DFT results

- a regular Si atom (as a self-trapping site) near the interface of HfO2/SiO2 on Si(110), 2.4 Å into the amorphous SiO2 from interface 1, the upper (110) face of Si against SiO2, at a site bonded to 4 O, Fermi level at the VBM of Si: HISS (remark: one site in one model; not checked against measurements) formation energy from the neutral site as built (charge 0) 0.00 eV